Simulation summary

- W3Mo5 (space group Pmm2), Cr substituting for Mo (site 4 of 5), 10% Cr: DFT (PBEsol) mean density of states in a window of roughly ±0.4 eV centred on E<sub>F</sub> 0.576 states/eV per atom
- Zr<sub>4</sub>HfSe<sub>7</sub>Te<sub>3</sub> (space group P3m1, #156), neutral Se vacancy (site 2 of 7), 45 atoms/cell: r2SCAN+D3(BJ) mean density of states in a window of roughly ±0.4 eV centred on E<sub>F</sub> 0.314 states/eV per atom
- ZnNi<sub>2</sub>RhSc<sub>4</sub> (space group R-3m, #166): AM05 mean density of states in a window of roughly ±0.4 eV centred on E<sub>F</sub> 0.693 states/eV per atom
- Zn<sub>2</sub>HfY (space group P4/mmm, #123), Cd dopant on a Zn site, 1-in-16 replacement: hybrid DFT (HSE06) mean density of states in a window of roughly ±0.4 eV centred on E<sub>F</sub> 0.480 states/eV per atom
- PdPtHf<sub>4</sub> (space group P4/mmm, #123): DFT (r2SCAN) mean density of states in a window of roughly ±0.4 eV centred on E<sub>F</sub> 0.571 states/eV per atom
- GaNi<sub>8</sub>Pt<sub>2</sub> (space group C2/m, #12): DFT (PBEsol) mean density of states in a window of roughly ±0.4 eV centred on E<sub>F</sub> 1.415 states/eV per atom, near-E<sub>F</sub> spin polarization -31.99 %, max. atomic spin moment m<sub>s</sub> 0.466 μ_B
- Al<sub>4</sub>RhIr<sub>2</sub> (space group P2/m, #10): DFT (r2SCAN) mean density of states in a window of roughly ±0.4 eV centred on E<sub>F</sub> 0.373 states/eV per atom, energy relative to the composition-weighted average of Ir<sub>3</sub>Al<sub>4</sub> and Rh<sub>3</sub>Al<sub>4</sub> in their R-3m forms 8.375 meV/atom
- Ta<sub>3</sub>Si<sub>5</sub>C<sub>8</sub> (space group P3m1, #156), Nb dopant on a Ta site (site 1 of 3), x_Nb = 11.1%: DFT (PBEsol) mean density of states in a window of roughly ±0.4 eV centred on E<sub>F</sub> 0.317 states/eV per atom
- tetragonal germanium monophosphide (space group I4mm, #107): optB88-vdW mean density of states in a window of roughly ±0.4 eV centred on E<sub>F</sub> 0.253 states/eV per atom
- NiIrNbMg (space group F-43m, #216), Co dopant on an Ir site, 1-in-8 replacement: DFT (r2SCAN) mean density of states in a window of roughly ±0.4 eV centred on E<sub>F</sub> 0.823 states/eV per atom
- Mg12B23C (space group R32), far pair: hybrid DFT (HSE06) mean density of states in a window of roughly ±0.4 eV centred on E<sub>F</sub> 0.171 states/eV per atom
- ZnPt<sub>2</sub>Si<sub>2</sub> (space group C2/m, #12), Ge dopant on a Si site, x_Ge = 8.33%: hybrid DFT (HSE06) mean density of states in a window of roughly ±0.4 eV centred on E<sub>F</sub> 0.224 states/eV per atom